First-principles data

BaSrCuAsO (P1̄, #2) by SevenNet-0+D3(BJ) (machine-learned potential) (remark: doubtful: a label or description may not fit the structure that was computed) -> configurational energy relative to the ordered Pm structure containing 57% unlike pairs 8.215 meV per atom